Computed values

Task: estimate the DFT (r2SCAN) result for the point defect Li_Mg (next to 8 Mg and 6 Zn) in Mg4Zn3 intermetallic in R-3 (1 in 16).
Answer: substitution energy E_sub -0.47 eV

Task: estimate the hybrid DFT (HSE06) result for the point defect La_Ba in Ba2AuGa3Al4 intermetallic in P-4m2 (1 in 8).
Answer: substitution energy E_sub -0.83 eV

Q: What does PET-MAD-S 1.6 (machine-learned potential) give for Sr substituting for Ba in BaPt2Ga2 in I4/mmm (1 in 5)?
A: The substitution energy E_sub is -0.09 eV.

Q: What does DFT (r2SCAN) give for the point defect As_Si (13-fold site) in Zr5Si4 (zirconium silicide) in P6_3/mcm (1 in 16)?
A: The substitution energy E_sub is -0.89 eV.

Q: What does r2SCAN+SOC give for Mo substituting for Hf in CaHfCu4Al2 in P-6m2 (1 in 4)?
A: The substitution energy E_sub is 1.76 eV.

Task: estimate the hybrid DFT (HSE06) result for the point defect Li_Sn in D019 Mn3Sn (1 in 6) (remark: doubtful: it includes the strain energy of another functional's geometry).
Answer: substitution energy E_sub 2.34 eV

Task: estimate the MACE-MPA-0 (machine-learned potential) result for the point defect Pb_Ta in TaNbRu6 intermetallic in I4/mmm (1 in 4).
Answer: substitution energy E_sub 2.80 eV

Q: What does PET-OMat-S (machine-learned potential) give for the point defect Br_Te (site 4 of 4) in Ga8S3SeTe4 in Pm (1 in 8) (remark: doubtful: it includes the strain energy of another functional's geometry)?
A: The substitution energy E_sub is -0.01 eV.